Computed values

crystal; space group; case; theory; result
TiGa₂Sn₂; Amm2; -; r2SCAN meta-GGA; formation energy -0.20 eV/atom
Ag₂ZnO₄; Fd3̄m; -; r2SCAN meta-GGA; volume 12.4 Å³/atom
CoWO₃(SeO₄); P2₁/c; -; r²SCAN+U+rVV10; calculated least direct gap 2.32 eV
MgSc₂WTe₆; P1; -; r²SCAN+rVV10; "density 6.15 g/cm³; cohesive energy 4.29 eV/atom; states at Fermi level 0.14 per eV per atom"
SnVF4; P21/c; -; r²SCAN+U+rVV10; "density 4.75 g/cm³; energy above competing phases 68 meV/atom"
Fe5SiB2; I4/mcm; (001) surface; r2SCAN meta-GGA; surface energy 2.30 J/m2
Sc₂CrFe₃; P6₃/mmc; -; r2SCAN meta-GGA; "largest atomic moment 2.68 μB; magnetisation 0.37 T; size of the spin polarisation at Fermi level 3 %"
CuP₃Se₂S₆; P2₁2₁2; -; r2SCAN meta-GGA; "shear modulus 15 GPa; Young's modulus 37 GPa"
LiHgO; I4/mmm; -; AFQMC on cohesion (against r²SCAN); correction by AFQMC to the cohesive energy -0.01 eV per atom
Zn3TiO5; P-3c1; -; r2SCAN meta-GGA; net magnetic moment 0.00 μB/atom
CPN3; C2; -; r²SCAN+rVV10; volume 10.6 Å³/atom
NiSO₃·5H₂O; P1; -; HSE06 hybrid DFT; calculated least direct gap 4.86 eV